{"formula": "Cu3MnSe2S2", "sg": "C2", "xc": "DFT (r2SCAN)", "average Bader volume of Cu [Å^3]": 13.6, "average Bader volume of Mn [Å^3]": 12.8, "average Bader volume of Se [Å^3]": 27.0, "average Bader volume of S [Å^3]": 23.6}
{"formula": "ScZr3Ir4", "sg": "Pmmm", "xc": "DFT (r2SCAN)", "average Bader volume of Sc [Å^3]": 9.8, "average Bader volume of Zr [Å^3]": 12.5, "average Bader volume of Ir [Å^3]": 23.1}
{"formula": "Mg17Al12", "sg": "#217", "xc": "DFT (r2SCAN)", "spectral reflectance R(λ) at 450 nm [%]": 85, "spectral reflectance R(λ) at 550 nm [%]": 85, "spectral reflectance R(λ) at 633 nm [%]": 84, "spectral reflectance R(λ) at 650 nm [%]": 84}
{"formula": "Fe13Ge2", "sg": "#2", "xc": "DFT (r2SCAN)", "remark": "metallic, and in good metals electrons carry most of the heat", "bulk-to-shear modulus ratio": 2.11, "longitudinal wave velocity [km s⁻¹]": 5.68, "transverse sound velocity [km s⁻¹]": 3.06, "average speed of sound [km s⁻¹]": 3.41, "characteristic Debye temperature Θ [K]": 445, "theoretical minimum κL [W/m·K]": 1.3}
{"formula": "FeCl2·2H2O", "sg": "C2/m", "xc": "r2SCAN+U+rVV10", "C44 [GPa]": 14.4, "C55 [GPa]": 16.3, "C66 [GPa]": 7.2, "C15 [GPa]": 7.8, "C25 [GPa]": 14.2, "C35 [GPa]": 8.5}
{"formula": "YScCuGa", "sg": "#216", "xc": "DFT (r2SCAN)", "yttrium 4d density of states at the Fermi energy per eV per yttrium atom": 0.79, "scandium 3d density of states at the Fermi energy per eV per scandium atom": 1.02, "copper 3d density of states at the Fermi energy per eV per copper atom": 0.12, "gallium 4s density of states at the Fermi energy per eV per gallium atom": 0.016, "gallium 4p density of states at the Fermi energy per eV per gallium atom": 0.14}
{"formula": "C11H14N2O3", "sg": "#1", "xc": "r2SCAN + spin-orbit coupling", "SOC-induced valence-band spin splitting [meV]": 0.00, "magnitude of the conduction-band spin splitting [meV]": 0.00}
{"formula": "KEuO2", "sg": "#194", "xc": "DFT (r2SCAN)", "hole eff. mass (ab plane) [m_e]": 1.6}
{"formula": "Fe2P2O7", "sg": "#2", "xc": "r2SCAN+U", "electron eff. mass (38° off the (100) normal) [m_e]": 11, "me* at 37° from c [m_e]": 26}
{"formula": "Tl2BiScTe4", "sg": "#10", "xc": "r2SCAN+rVV10", "average partial charge on thallium by Bader partitioning [e]": 0.47, "average partial charge on bismuth by Bader partitioning [e]": 0.84, "average partial charge on scandium by Bader partitioning [e]": 1.70, "average partial charge on tellurium by Bader partitioning [e]": -0.87}
{"formula": "V3Cr2Au", "sg": "P4/mmm", "xc": "DFT (r2SCAN)", "formation energy per atom [eV/atom]": 0.01}
{"formula": "MnNiIr2", "sg": "#123", "xc": "DFT (r2SCAN)", "spectral reflectance R(λ) at 450 nm [%]": 69, "spectral reflectance R(λ) at 550 nm [%]": 64, "spectral reflectance R(λ) at 633 nm [%]": 67, "spectral reflectance R(λ) at 650 nm [%]": 67}
{"formula": "La4TiN5", "sg": "#79", "xc": "DFT (r2SCAN)", "lanthanum 5d density of states at the Fermi energy per eV per lanthanum atom": 0.41, "lanthanum 4f density of states at the Fermi energy per eV per lanthanum atom": 0.042, "titanium 3d density of states at the Fermi energy per eV per titanium atom": 0.15, "nitrogen 2p density of states at the Fermi energy per eV per nitrogen atom": 0.046}
{"formula": "K3Tl3MnBr8", "sg": "#166", "xc": "r2SCAN+U+rVV10", "fully spin-polarised energy range at the top of the valence band [eV]": 0.02, "fully spin-polarised energy range at the bottom of the conduction band [eV]": 0.02}
{"formula": "PuIBrF", "sg": "R3m", "xc": "r2SCAN+rVV10", "average partial charge on plutonium by Bader partitioning [e]": 2.04, "average partial charge on iodine by Bader partitioning [e]": -0.57, "average partial charge on bromine by Bader partitioning [e]": -0.65, "average partial charge on fluorine by Bader partitioning [e]": -0.81}
{"formula": "Ca3LaRh", "sg": "C2/m", "xc": "DFT (r2SCAN)", "spectral reflectance R(λ) at 450 nm [%]": 41, "spectral reflectance R(λ) at 550 nm [%]": 48, "spectral reflectance R(λ) at 633 nm [%]": 57, "spectral reflectance R(λ) at 650 nm [%]": 58}
{"formula": "CaYPd", "sg": "#107", "xc": "DFT (r2SCAN)", "absorption cross section per particle volume (C_abs/V) for a small sphere immersed in water, 400 to 700 nm [μm²/μm³]": 39, "absorption cross section per particle volume (C_abs/V) for a small sphere immersed in water, 700 to 1350 nm [μm²/μm³]": 6.3}
{"formula": "NbCoSi", "sg": "P4/nmm", "xc": "DFT (r2SCAN)", "avg. Im ε_inter for λ from 800 to 2500 nm": 39}
{"formula": "Hf2Pd9Pt", "sg": "#123", "xc": "DFT (r2SCAN)", "number of electrons in occupied 5d states per Hf atom": 2.7, "centroid of the occupied Hf 5d PDOS (EF = 0) [eV]": -3.31, "number of electrons in occupied 4d states per Pd atom": 9.3, "centroid of the occupied Pd 4d PDOS (EF = 0) [eV]": -2.99, "number of electrons in occupied 5d states per Pt atom": 9.1, "centroid of the occupied Pt 5d PDOS (EF = 0) [eV]": -2.44}
{"formula": "AFI-type SiO2", "xc": "DFT (r2SCAN)", "calculated band-gap energy [eV]": 6.32, "observed": "SiO2 (amorphous): band gap 8.9 eV (approximate)"}
{"formula": "Cs2Zn3PuF12", "sg": "#166", "xc": "hybrid DFT (HSE06)", "calculated minimum direct band gap [eV]": 2.98}
{"formula": "Cs3UF7", "sg": "#8", "xc": "hybrid DFT (HSE06)", "calculated band-gap energy [eV]": 3.69}
{"formula": "C11H10O2", "sg": "#2", "xc": "r2SCAN+rVV10", "electron band mass [m_e]": 11.00}
{"formula": "Sc3Mg3Pd2Au", "sg": "P-62m", "xc": "DFT (r2SCAN)", "formation energy per atom [eV/atom]": -0.61}